{"compound": "Cu(Me-amd) adsorbed on Al/Cu-terminated θ-CuAl2(101)", "system": "Me-amd: N,N'-dimethylacetamidinate", "method": "detailed balance with unit sticking on RPBE//rev-vdW-DF2", "remark": "the same calculation in rev-vdW-DF2 missed its lab check on binding energies", "log10(k_d/s⁻¹) for desorption at 200 °C": -15.8, "log10(k_d/s⁻¹) for desorption at 300 °C": -9.7, "log10(k_d/s⁻¹) for desorption at 400 °C": -5.5}
{"compound": "the aqueous cleavage of the Sc-O bond of Sc(OH)F(H2O)-OSc(OH)2(H2O) (a cluster model of Sc2O3) by H3PO4", "system": "3 further explicit waters, etchant at 1 mol/L, a path on which the metal first binds the new group", "method": "r²SCAN-D4/SMD//B3LYP-D4", "remark": "this method missed its lab check; the metal has fewer neighbors than in many solids, so may react far more easily than its film; the metal may hold too few waters; ωB97M-V's barriers on metals are below measured ones; forms with a further bridge, which can be much lower, were left out", "Gibbs free energy barrier at 25 °C (largest rise from the reactants or any preceding minimum) [kJ mol⁻¹]": 44.3, "log10 of the pseudo-first-order Eyring rate constant per bond in s⁻¹ at 25 °C and 1 mol/L etchant": 5.0}
{"compound": "the reactant complex of the gas-phase protolysis Hf(CH3O)2(OH)2 + H2O → Hf(CH3O)(OH)3 + CH3OH", "system": "singlet", "method": "ωB97X-D3(BJ)", "Hf–O separation for the bond that undergoes scission in the reaction [Å]": 1.99, "Mayer bond order of the Hf–O bond broken in the reaction": 0.88, "H–O separation for the bond that undergoes scission in the reaction [Å]": 0.97, "Mayer bond order of the H–O bond broken in the reaction": 0.95, "Hf–O distance (bond formed in the reaction) [Å]": 2.41, "hafnium-oxygen bond order from Mayer analysis for the bond that the reaction forms": 0.32}
{"compound": "diamond-cubic Ge", "space_group": "No. 227", "system": "gallium–vacancy pair, at the measured lattice, charge -2, spin 1/2, about Cs symmetry, nucleus: Ge with 4 Ge at 2.45 to 2.51 Å, 4.47 Å from the atom with the most spin, mean of 2 alike", "method": "r²SCAN on HSE06 geometries", "remark": "probably depends on the cell's size; sensitive to the k-mesh", "spin density integrated over the atom's Voronoi cell [electrons]": 0.013}
{"compound": "(100) HfF4 surface", "system": "ligand transfer F* + CH3COOH → CH3COO* + HF, which hands CH3COO to a top Hf atom (originally bonded to 6 F), cell area 1.52 nm²", "method": "r²SCAN+rVV10", "r(O-Hf) at the TS, bond formed [Å]": 2.16, "r(H-F) at the TS, bond formed [Å]": 1.06, "hydrogen-oxygen distance in the transition-state geometry, for the bond that breaks [Å]": 1.32, "fluorine-hafnium distance in the transition-state geometry, for the bond that breaks [Å]": 2.13, "lower limit of the imaginary vibrational frequency at the transition state [1/cm]": 328}
{"compound": "HfF4(100) with one added HfF4 unit", "system": "added Hf atom (originally bonded to 6 F) carrying 4 HCOO (the surface has 4 F fewer), cell area 1.52 nm²", "method": "r²SCAN+rVV10", "net Bader charge on the Hf atom [e]": 2.86, "total net charge on the ligands (Bader) [e]": -2.64, "Hf atom outward displacement [Å]": 0.27, "shortest surface bond of the Hf atom [Å]": 2.09, "N_b(Hf–surface), remaining": 2}
{"compound": "W", "space_group": "No. 223", "system": "Br bound to a monovacancy, lowest in energy of the symmetry-distinct W sites, Br–W coordination number 10", "method": "RPBE on rescaled r²SCAN geometries", "remark": "not checked against measurements", "interstitial Br–vacancy binding energy without zero-point correction (positive = attractive) [eV]": 7.43, "vacancy trap binding energy for the bromine interstitial (attraction positive, r2SCAN ZPVE included) [eV]": 7.46}
{"compound": "alpha-Al2O3", "space_group": "R-3c", "system": "La on Al's site, in its lowest form at each charge", "method": "HSE06", "remark": "not checked against measurements", "ΔE^f (q = 0, hydrostatic, ΔV/V_0 = -1.5%) [meV]": 439, "ΔE^f (q = 0, hydrostatic, ΔV/V_0 = +1.5%) [meV]": -429, "formation energy at -2% (001) biaxial strain relative to the unstrained crystal, q = 0 [meV]": 1267, "formation energy at +2% (001) biaxial strain relative to the unstrained crystal, q = 0 [meV]": -1177, "change in defect formation energy at -1% strain under uniaxial stress along [100] for charge state 0, most favorable orientation [meV]": 215, "change in defect formation energy at +1% strain under uniaxial stress along [100] for charge state 0, most favorable orientation [meV]": -213}